Calculated properties

crystal & symmetry & functional & net spin moment [μB per atom] \\
\hline
CdZnS$_{2}$ & I$\bar{4}$2d & HSE06+D3 & 0.00 \\
MnCrNbO$_{6}$ & P4$_{2}$nm & r²SCAN+U & 0.00 \\
Rb3Zn7TlSn6Sb10 & R3c & DFT-HSE06 & 0.00 \\
Li$_{4}$Au$_{2}$Te$_{3}$ & P$\bar{3}$m1 & r²SCAN+D4 & 0.00 \\